According to HSE03, NaMnO2 in P-1 (+0.5% uniaxial strain along [001]) has a total magnetic moment per atom of 0.0 μB per atom. According to vdW-DF-C09, TiCdSnTe4 in R3m has a total magnetic moment per atom of 0.1 μB per atom. According to AM05, B2 TiCo in Pm-3m (-2.25% uniaxial strain along [111], other dimensions held) has a total magnetic moment per atom of 0.2 μB per atom. According to PBE, NiPt in Pm-3m (on the lattice of NiHg) has a total magnetic moment per atom of 0.6 μB per atom. In experiments on unstrained NiPt (disordered, Fm-3m), the saturation moment per atom is 0.25 μB (disordered, vibrating sample magnetometer). At the revPBE level, Ti5Cr2N7 in C2/m (C2/m order with 33% unlike pairs) shows a total magnetic moment per atom of 0.3 μB per atom. According to LDA, VNbTi2O8 in C2/m (P = 1.5 GPa) has a total magnetic moment per atom of 0.2 μB per atom. According to PBE, IrLiF6 in R-3 has a total magnetic moment per atom of 0.2 μB per atom. According to PBEsol, CsNdTe2 in R-3m has a total magnetic moment per atom of 0.8 μB per atom. At the WC level, Sn2CoMn in Fm-3m ((111)-plane biaxial strain: -2.4%, cell clamped out of plane) (remark: not the ground state) shows a total magnetic moment per atom of 0.1 μB per atom. According to PBE+U, Cu9HfGd2 in R-3m has a total magnetic moment per atom of 1.2 μB per atom. At the r2SCAN+rVV10 level, Fe4STe3 in I4mm (P = 3 GPa) shows a total magnetic moment per atom of 1.1 μB per atom. According to PBE+U, Ni2As2VO8 in P21/c has a total magnetic moment per atom of 0.0 μB per atom. According to PBEsol, Mn3CoLi2O8 in R3m (biaxial ε∥ = +0.5%, (0001) plane) has a total magnetic moment per atom of 0.4 μB per atom. At the PBEsol level, MnAs in Fm-3m shows a total magnetic moment per atom of 1.7 μB per atom. In the lab, MnAs (NiAs type, P63/mmc) shows a saturation moment per atom of 1.7 μB (0 K). At the PBEsol level, NiAs-type MnSe (-0.5% axial strain in the [1-100] direction) shows a total magnetic moment per atom of 0.0 μB per atom. At the PBEsol level, AlGaNi6 in P4/mmm (P = 4.5 GPa) shows a total magnetic moment per atom of 0.2 μB per atom. At the r2SCAN+rVV10 level, MnSnO3 in R3c (+2% biaxial strain in the (0001) plane) shows a total magnetic moment per atom of 0.0 μB per atom. According to LDA, MnHgTe2 in P-4m2 (biaxial ε∥ = +1.5%, (001) plane) has a total magnetic moment per atom of 0.0 μB per atom. According to r2SCAN, Ni3Sr2O5 in Immm has a total magnetic moment per atom of 0.0 μB per atom. According to WC, Ni3MgO4 in R-3m has a total magnetic moment per atom of 0.0 μB per atom. According to BLYP, Cr2SrAs2 in I4/mmm (+2.4% axial strain in the [001] direction) has a total magnetic moment per atom of 0.0 μB per atom. According to PW91, MnCu3KS4 in P-43m (biaxial ε∥ = +1.5%, (001) plane) has a total magnetic moment per atom of 0.3 μB per atom. According to PBE, CoBaGe in P213 has a total magnetic moment per atom of 0.0 μB per atom. According to WC, LuCoMnO4 in R3m (-4.5% biaxial strain in the (0001) plane) has a total magnetic moment per atom of 0.9 μB per atom. According to PBEsol, Al3Ru2Ti3 in Pmm2 (remark: doubtful: the run may have ended in a false, metastable or unconverged electronic or spin state) has a total magnetic moment per atom of 0.0 μB per atom. At the LDA level, VNb4N5 in I4/m shows a total magnetic moment per atom of 0.1 μB per atom. At the PBEsol level, Re2K3OBr10 in I4/mmm (-2% axial strain in the [001] direction) shows a total magnetic moment per atom of 0.2 μB per atom. At the PBE level, OsTaLi2O6 in R3 (biaxial ε∥ = +2.4%, (0001) plane) shows a total magnetic moment per atom of 0.3 μB per atom. At the r2SCAN+rVV10 level, VMoS4 in P-6m2 (biaxial ε∥ = +3%, (0001) plane) shows a total magnetic moment per atom of 0.2 μB per atom. According to PBEsol, HfVSe4 in P2/m (+1.5% biaxial strain in the (100) plane) has a total magnetic moment per atom of 0.2 μB per atom. According to RPBE, CrTiSr2O6 in P4/mmm (biaxial ε∥ = -2.25%, (001) plane) has a total magnetic moment per atom of 0.2 μB per atom. According to SCAN, TiFeLaSrO6 in F-43m has a total magnetic moment per atom of 0.5 μB per atom.